Simulation summary

At the r2SCAN meta-GGA level, TlCsSiF6 [P312] shows a minimum silicon–fluorine bond distance d_min of 1.70 Å, a minimum thallium–fluorine bond distance d_min of 2.72 Å and a minimum cesium–fluorine bond distance d_min of 3.06 Å.